Calculated properties

1. α-cristobalite SiO2(101) with 4.9 single silanols per nm², reaction O-BMe2* + NH3 → O-BMe(NH2)* + CH4 (co-reactant's ligand exchange; following O-H* + BMe3 → O-BMe2* + CH4; the grafted B is bonded to one O of the surface), 1.63 nm² cell: HSE06-D3(BJ)//r2SCAN+rVV10 with a ωB97M-V cluster correction (remark: not checked against measurements) binding energy of the reactant to the surface (negative if bound) -0.98 eV, ΔE_rxn (separated reactants → separated products) -1.28 eV, energy of reaction with all products still adsorbed, relative to the isolated reactants -1.46 eV, desorption energy of the gas-phase product 0.19 eV